First-principles data

PBEsol predicts that Si: silicon with 2 Cu and 1 H added, and 1 Si removed, in charge state +1, structure 1900c3 has an energy difference ΔE with respect to the starting configuration of -1.48 eV.
PBEsol gives HfO2: polar orthorhombic HfO2 with 2 H added, in charge state +2, structure 03d11a an energy difference ΔE with respect to the starting configuration of -0.51 eV.